Calculated properties

According to r2SCAN, a Zn atom (bonded to 4 O; 3.55 Å from the defect) at an O vacancy (charge 0; the missing O was bonded to 2 In and 1 Ga; nearest metals In at 1.4 Å, In at 2.3 Å, Ga at 2.4 Å, In at 3.1 Å and Zn at 3.2 Å) in amorphous InGaZnO4 (cooled at 3 K/ps) (remark: not checked against measurements; a learned potential made the glass; with the core hole its sign may differ) has a ΔEB(Zn 1s, initial state) with respect to the pristine-film Zn average of -0.12 eV and a Zn 1s binding energy shift without final-state effects, relative to the same atom in the absence of the defect of 0.08 eV.